First-principles data

1. matlockite-type SrClF [P4/nmm]: AFQMC on cohesion (against r²SCAN) correction by AFQMC to the cohesive energy -0.02 eV per atom
2. PbB2Se4 [I422]: G0W0 with the Wannier-Mott model (from r²SCAN) (remark: with the binding by the Wannier-Mott model) calculated optical gap by G0W0 and the Bethe-Salpeter equation 2.91 eV, energy of the lowest direct exciton by G0W0 and the Bethe-Salpeter equation 2.97 eV
3. L21 Co2VGa: r²SCAN bulk modulus 212 GPa
4. matlockite-type gadolinium oxychloride: harmonic phonons (r²SCAN+rVV10, with PBEsol's Born charges) lowest optical phonon at Γ (negative if imaginary) by r2SCAN 111 cm⁻¹, highest phonon at Γ without the LO shift by r2SCAN 503 cm⁻¹, lowest phonon among the waves that double the cell (negative if imaginary) by r2SCAN 40 cm⁻¹, most imaginary phonon (negative, or 0 if there is none) by r2SCAN 0 cm⁻¹, top of the phonon spectrum by r2SCAN 591 cm⁻¹, mean phonon frequency by r2SCAN 246 cm⁻¹
5. SrCoF5 [P21/c]: r²SCAN+U shear modulus 29 GPa, Young's modulus 76 GPa
6. antifluorite copper(I) telluride: HSE calculated band gap 0.89 eV; vs expt.: Cu2Te (phase not stated): optical gap 1.08 eV
7. Hf2VC3 [Immm]: r²SCAN shear modulus 193 GPa, Young's modulus 463 GPa
8. Ta3GaC2 [P63/mmc]: r²SCAN shear modulus 160 GPa, Young's modulus 394 GPa